Q: What does DFT (PBEsol) give for RhMg<sub>2</sub>Ca (space group Cmcm)?
A: The density of states within about 0.4 eV of the Fermi energy is 0.475 states/eV per atom.

Task: estimate the DFT (PBEsol) result for LiBaBiICl5 (space group P1).
Answer: effective mass of electrons 0.72 m₀

Q: What does DFT (PBEsol) give for Mo<sub>3</sub>ZrC<sub>2</sub>N<sub>2</sub> (space group C2/m)?
A: The lowest zone-centre optic mode frequency (negative when imaginary) is 166.7 1/cm.

Task: estimate the HISS result for a FeTi<sub>4</sub>(100) slab (space group I4/m) (10.6 Å film) (remark: doubtful: it includes the strain energy of another functional's geometry).
Answer: E<sub>surf</sub> 2.90 J m⁻²

Q: What does DFT (PBEsol) give for a NiFe<sub>5</sub>(010) slab (space group C2/m) (7.3 Å film) (remark: not the ground state)?
A: The net spin moment is 2.22 μ_B/atom.

Q: What does r2SCAN+D3(BJ) give for a neutral Sn vacancy in AuCu4Sn (space group F-43m) (24-atom cell)?
A: The density of states within about 0.4 eV of the Fermi energy is 0.341 states/eV per atom.

Task: estimate the r2SCAN meta-GGA result for F substituting for N in ZrHfN (space group P3m1) (1 in 9).
Answer: unit-cell edge length a 3.260 Å, lattice parameter c 5.223 Å, mean dopant-site bond length (CN = 6) 2.412 Å and ΔV<sub>atom</sub>/V<sub>atom</sub> 0.372 %

Task: estimate the r2SCAN meta-GGA result for Al substituting for Si in CoIrFe<sub>4</sub>Si<sub>2</sub> (space group P-4m2) (1 in 8) (remark: doubtful: it includes the strain energy of another functional's geometry).
Answer: ΔE<sub>sub</sub> -0.04 eV

Task: estimate the DFT (PBEsol) result for a Ni<sub>3</sub>PtFe<sub>4</sub>(11-20) slab (space group R3m) (5.1 Å film).
Answer: average distance from each atom to its closest neighbor 2.392 Å, film thickness measured between the outermost atomic centers 4.123 Å and minimum atomic pair distance r<sub>min</sub> 2.341 Å

Q: What does MACE-MPA-0 (machine-learned potential) give for CrNi5Zn4 (space group P4/mmm)?
A: The lowest zone-centre optic mode frequency (negative when imaginary) is 66.11 1/cm.

Q: What does PET-MAD-S 1.6+D3(BJ) (machine-learned potential) give for a neutral Sb vacancy in RaCdSbF (space group P4/nmm) (32-atom cell, from the pure elements)?
A: The defect formation energy is 2.17 eV.

Q: What does r2SCAN meta-GGA give for Sn<sub>3</sub>CdPbTe<sub>5</sub> (space group Cm)?
A: The atomic volume is 32.0 Å^3/atom.

Q: What does r2SCAN meta-GGA give for NiAs-type AlP (space group P63/mmc)?
A: The unit-cell edge length a is 3.593 Å and the lattice parameter c is 5.720 Å.

Task: estimate the DFT (PBEsol) result for Pd<sub>9</sub>CrTa<sub>2</sub> (space group P4/mmm).
Answer: unit-cell edge length a 3.903 Å and lattice parameter c 11.68 Å

Task: estimate the HSE06 hybrid DFT result for ZrRb<sub>2</sub>Br<sub>5</sub>Cl (space group I4mm).
Answer: alloy formation enthalpy from the Fm-3m parent compounds Rb<sub>2</sub>ZrBr<sub>6</sub> and Rb<sub>2</sub>ZrCl<sub>6</sub> 1.185 meV atom⁻¹

Task: estimate the vdW-DF-cx result for a neutral F vacancy (site 2 of 2) in SnI2O6F2 (space group P21) (44-atom cell, from the pure elements) (remark: doubtful: it includes the strain energy of another functional's geometry).
Answer: defect formation energy 4.11 eV

Task: estimate the DFT (PBEsol) result for Bi substituting for Si in palladium silicide (space group Fm-3m) (1 in 8).
Answer: density of states within about 0.4 eV of the Fermi energy 0.512 states/eV per atom

Task: estimate the DFT (PBEsol) result for N substituting for O in ZrCaTeO<sub>6</sub> (space group P312) (1 in 18).
Answer: ΔE<sub>sub</sub> 5.02 eV

Task: estimate the DFT-LDA result for Hf5CN4 (space group C2/m).
Answer: density of states within about 0.2 eV of the Fermi energy 0.268 states/eV per atom

Task: estimate the HSE06 hybrid DFT result for the (010) surface of FePt3Ga (space group C2/c) (7.2 Å film).
Answer: workfunction 4.98 eV

Task: estimate the HSE06 hybrid DFT result for Sn<sub>8</sub>C<sub>4</sub>AsPSe<sub>2</sub> (space group Imm2) (remark: doubtful: it includes the strain energy of another functional's geometry).
Answer: E<sub>form</sub> 0.70 eV per atom

Q: What does DFT (PBEsol) give for Zr substituting for Hf in Hf2Nb2TiC5 (space group R-3m) (25% Zr)?
A: The density of states within about 0.4 eV of the Fermi energy is 0.260 states/eV per atom.

Task: estimate the mBEEF result for neutral Cr on the Ir site (site 1 of 5) in Ir<sub>5</sub>Cr (space group Amm2) (36-atom cell).
Answer: density of states within about 0.4 eV of the Fermi energy 0.881 states/eV per atom

Q: What does PET-OMat-S (machine-learned potential) give for Cu<sub>4</sub>ScY<sub>5</sub> (space group P4/mmm)?
A: The atomic volume is 22.4 Å^3/atom.